Computed values

tetragonal Fr3Ca2Cl7 [I4/mmm, #139]; r2SCAN+rVV10; field gradient Vzz (Ca): -0.31 ×10²¹ V/m²; field gradient's asymmetry (Ca): 0.00; quadrupole coupling size (Ca): 0.307 MHz; highest NQR line (Ca): 0.066 MHz
cubic Eu6In2NH [Fm-3m, #225]; r2SCAN+rVV10; field gradient Vzz (Eu): -13.8 ×10²¹ V/m²; field gradient's asymmetry (Eu): 0.19; quadrupole coupling size (Eu): 301 MHz; highest NQR line (Eu): 89.7 MHz; field gradient Vzz (In): -4.46 ×10²¹ V/m²; field gradient's asymmetry (In): 0.00